Within RPBE//rev-vdW-DF2, HCN(ads) → CN(ads) + H(ads) on Si-terminated IrSi(011) (axes b < a < c) (remark: not checked against measurements) is found to have a ΔE<sub>r</sub> (each adsorbed species calculated separately) of 0.10 eV.
The reaction N (adatom) + Ge (top layer) → N (top layer) + Ge (adatom) (an adatom's exchange into the top layer) on adsorbate-free Ge-terminated Si(001) surface with 2×1 periodicity (A = 2.36 nm² per surface cell) was studied in RPBE//r²SCAN+rVV10 (remark: not checked against measurements), where its activation energy barrier (E<sub>a</sub>) equals 0.31 eV, its backward reaction barrier equals 1.13 eV and its ΔE‡_overall, largest rise from any state to a subsequent one equals 0.38 eV.
Within r²SCAN-D4//ωB97X-D3(BJ), the gas-phase ligand exchange HfF4 + SiH2Cl2 → HfHF3 + SiHCl2F (remark: not checked against measurements) is found to have a Δ<sub>r</sub>H(298 K) of 74.2 kJ mol⁻¹.
Within rev-vdW-DF2//r²SCAN+rVV10, the reaction Si2H6(g) + Cl* → SiH3* + SiH3Cl(g) (exchange with a surface group; the two bonds swap partners) at a surface Si atom on chlorine-passivated silicon (001) surface with 2×1 periodicity (A = 2.36 nm² per surface cell) (remark: not checked against measurements; includes a rearrangement after desorption) is found to have an E<sub>des</sub> of the gaseous product of -0.16 eV.
Within r²SCAN+rVV10, the band of the bend of OH bonded to Si (mixed with the Si-O stretch of OH bonded to Si; the lower in wavenumber of 2 such; one mode per cell) at the reacting site after the step Hf-O-H* + SiCl4 → Hf-O-SiCl3* + HCl (earlier: HfCl4 binds at O-H and loses Cl as HCl, then H2O replaces the grafted group's Cl with OH, releasing HCl (three times)) on α-cristobalite SiO<sub>2</sub>(101) slab bearing 4.9 single silanols (≡Si-OH) per square nanometer of surface (in-plane cell area of 1.6 nm²) (remark: the product may have lower forms) is found to have a fraction of the band's vibrational character from the assigned motion of 51 %.
SiGe (F-43m) at 6.25% Sb occupancy of the Si site (1.5×10²¹ Sb atoms per cm³) (ordered alloy, periodically repeated neutral dopants, lattice constants fixed at the undoped r2SCAN values, no SOC) was studied in TASK on r²SCAN geometries (remark: the same calculation in HSE06 missed its lab check; the sampled k-points may miss some valleys), where its Fermi level with the valence band maximum set to zero equals 1.412 eV, its m*<sub>e</sub>,opt equals 0.383 m0 and its ħω_p equals 2.30 eV.
Within PBEsol, interstitial sodium in argutite (GeO<sub>2</sub>) (at the lowest point of the migration energy curve) (remark: not checked against measurements) is found to have a lowest principal elastic dipole moment at charge +1 and E<sub>F</sub> = E<sub>v</sub> (positive sign: defect expands the lattice) of 7.0 eV, a middle of the three eigenvalues of the elastic dipole P, charge state q = +1, Fermi level pinned at the VBM, P > 0 for expansion of 16.3 eV and a maximum principal elastic dipole, charge +1, E<sub>F</sub> − E<sub>VBM</sub> = 0 (positive for expansion) of 24.9 eV.
Within PBE0-D3(BJ)//ωB97X-D3(BJ), the gas-phase ion-pair formation e⁻ + Mo(C4H6)(CO)2 → Mo(CO)2⁻ + 1,3-C4H6⁺ + e⁻ (ligand: butadiene) (remark: not checked against measurements) is found to have a thermochemical threshold at 0 K of 10.45 eV.